First-principles data

Formula, System, Theory, Remark, Result
reaction Ir(acac)3* → Ir(CH3C(O)CHC(CH2)O)(acac)2* + H* on Al/Ir-terminated IrAl(110), acac: acetylacetonate, rev-vdW-DF2, this method puts whole depositions too far uphill, reaction energy (each species adsorbed separately) -1.72 eV
"anatase TiO₂:Be,W (1 Be and 1 W at Ti sites, 8-formula-unit cell)", "lowest arrangement found, stress-free, space group P1, the ideal anatase cell's axes a ≤ b", GGA-PBEsol, not checked against measurements, lattice constant a 3.764 Å; lattice constant b 3.785 Å; lattice constant c 9.565 Å; volume per formula unit 34.07 Å³; largest deviation of a cell angle from 90° 0.4 degrees